Calculated properties

formula & space group & method & theoretical band gap [eV] \\
\hline
YPbO₂Cl & I4mm & MS2 & 3.39 \\